- Cu₂HgCl₂Br₂ (#5): HSE06 lowest optical phonon frequency at Γ (imaginary shown as negative) 33.94 1/cm
- Ga₂Al₃O₈ (#12), +2% equibiaxial strain in (010): r2SCAN lowest optical phonon frequency at Γ (imaginary shown as negative) 163.5 1/cm
- Cd₂ZnTe₃ (#156), -0.5% equibiaxial strain in (0001): PBEsol lowest optical phonon frequency at Γ (imaginary shown as negative) 26.65 1/cm
- Cd₅ZnSSe₅ (#146), +0.5% equibiaxial strain in (0001): PET-OMAD-S (machine-learned potential) lowest optical phonon frequency at Γ (imaginary shown as negative) 35.88 1/cm
- Co₄HfNbSi₄ (#65), ε = +2.4% along [100], all other strain components zero: PBEsol lowest optical phonon frequency at Γ (imaginary shown as negative) 110.5 1/cm
- BaPtGaSn₂ (#44): MACE-MPA-0 (machine-learned potential) lowest optical phonon frequency at Γ (imaginary shown as negative) 46.86 1/cm
- LaRhSi (#129): SevenNet-0 (machine-learned potential) lowest optical phonon frequency at Γ (imaginary shown as negative) 59.80 1/cm
- Y₂NiAg (#38): MACE-MPA-0 (machine-learned potential) lowest optical phonon frequency at Γ (imaginary shown as negative) 86.64 1/cm
- calcium fluoride (#225), ε = +2% along [110], all other strain components zero: r2SCAN lowest optical phonon frequency at Γ (imaginary shown as negative) 238.5 1/cm, average ε∞ 2.179, directionally averaged long-wavelength refractive index 1.476; vs experiment: unstrained CaF2 (Fm-3m): electronic permittivity = 2.05; unstrained CaF2 (fluorspar, Fm-3m): refractive index = 1.434 (at 589 nm)
- RbO2Cl (Cmcm): r2SCAN lowest optical phonon frequency at Γ (imaginary shown as negative) 26.52 1/cm, average ε∞ 2.453, directionally averaged long-wavelength refractive index 1.566
- LaAuO₂ (#166): PBEsol lowest optical phonon frequency at Γ (imaginary shown as negative) 82.83 1/cm, average ε∞ 5.239, directionally averaged long-wavelength refractive index 2.289, linear birefringence (e-ray index minus o-ray index) -0.032
- Ti₄AuAsN₂ (#187): MACE-MPA-0 (machine-learned potential) lowest optical phonon frequency at Γ (imaginary shown as negative) 63.91 1/cm